Task: estimate the LAK ΔSCF on r²SCAN geometries result for a Ga atom (neighbours O at 1.95, 1.95, 1.97 and 1.97 Å; H at 1.55 Å; nearest metal In at 2.82 Å; 1.55 Å from the defect) at interstitial H (charge -1; as H on metal; nearest metals Ga at 1.5 Å, In at 2.0 Å, In at 2.8 Å, Ga at 3.1 Å and In at 3.5 Å) in amorphous In-Ga oxide (In:Ga = 1:1) (remark: not checked against measurements; a learned potential made the glass; usually not the lowest form at this charge; without the cell's charged background, about 0.2 eV higher per unit of positive charge).
Answer: ΔE_B(Ga 2p) with respect to the pristine-film Ga average -0.26 eV

Task: estimate the r²SCAN ΔSCF result for a metal with a share of the trapped electrons at an O vacancy (charge 0) in amorphous InGaZnO_x (In/Ga/Zn molar ratio 2/3/1) (remark: not checked against measurements; a learned potential made the glass; some sites include a lasting rearrangement of the glass).
Answer: mean Ga 2p core-level binding-energy shift over 32 Ga sites (relative to the Ga mean in the defect-free film) -0.35 eV, minimum Ga 2p core-level shift (CLS) across 32 Ga sites, referenced to the mean Ga binding energy in the defect-free film -1.04 eV, highest gallium 2p binding-energy shift among the 32 sites occupied by gallium, with that element's mean in the defect-free film taken as zero 0.10 eV, 1σ width of the Ga 2p core-level shift (CLS) distribution for the 32 sites where that species is Ga 0.29 eV, Ga 2p ⟨ΔE_b⟩ over the 29 sites with bonds to 3 O (zero at the mean Ga binding energy of the film without defects) -0.34 eV and Ga 2p ⟨ΔE_b⟩ over the 3 sites with bonds to 4 O (zero at the mean Ga binding energy of the film without defects) -0.44 eV

Q: What does r²SCAN ΔSCF give for a Ga atom (with a share of the trapped electrons; neighbours O at 1.87, 1.89 and 1.89 Å; nearest metal Ga at 2.41 Å; 3.21 Å from the defect) at interstitial H (charge -1; as a hydroxyl; nearest metals Ga at 2.4 Å, Ga at 2.6 Å, Ga at 2.6 Å, Ga at 2.7 Å and Ga at 2.8 Å) in amorphous-phase Ga2O3 (remark: not checked against measurements; a learned potential made the glass; metals trap two of the electrons; includes a lasting rearrangement of the glass; without the cell's charged background, about 0.2 eV higher per unit of positive charge)?
A: The ΔE_B(Ga 2p) with respect to the pristine-film Ga average is -0.72 eV.

Task: estimate the HSE06 ΔSCF on r²SCAN geometries result for a Ga atom (neighbours O at 1.87, 1.92, 1.96 and 1.97 Å; H at 1.69 Å; nearest metal Zn at 2.77 Å; 1.69 Å from the defect) at an O vacancy holding two H (charge 0; as two H on metals; the missing O was bonded to 3 Ga; nearest metals Ga at 1.8 Å, Ga at 2.1 Å, Ga at 2.2 Å, Ga at 3.1 Å and Zn at 3.4 Å) in non-crystalline Ga-Zn oxide of metal composition Ga:Zn = 5:1 (remark: not checked against measurements; a learned potential made the glass).
Answer: ΔE_B(Ga 2p) with respect to the pristine-film Ga average -0.05 eV

Task: estimate the r²SCAN ΔSCF result for a Ga atom (with a share of the trapped electrons; neighbours O at 1.88, 1.91 and 2.04 Å; nearest metal Zn at 2.37 Å; 5.64 Å from the defect) at interstitial H (charge -1; as a hydroxyl; nearest metals Ga at 2.4 Å, Ga at 2.4 Å, Ga at 2.6 Å, Ga at 2.9 Å and Ga at 3.0 Å) in amorphous Ga-Zn oxide (Ga:Zn = 2:1) (remark: not checked against measurements; a learned potential made the glass; metals trap two of the electrons; includes a lasting rearrangement of the glass; without the cell's charged background, about 0.2 eV higher per unit of positive charge).
Answer: ΔE_B(Ga 2p) with respect to the pristine-film Ga average -0.64 eV

Q: What does r²SCAN ΔSCF give for a Ga atom (neighbours O at 1.89, 1.89, 1.94, 2.04 and 2.04 Å; nearest metal Ga at 3.08 Å; 3.77 Å from the defect) at interstitial H (charge +1; as a hydroxyl; nearest metals In at 2.6 Å, In at 2.8 Å, In at 2.8 Å, Ga at 3.3 Å and In at 3.6 Å) in non-crystalline In-Ga oxide of metal composition In:Ga = 2:1 (remark: not checked against measurements; a learned potential made the glass; without the cell's charged background, about 0.2 eV higher per unit of positive charge)?
A: The ΔE_B(Ga 2p) with respect to the pristine-film Ga average is 0.10 eV.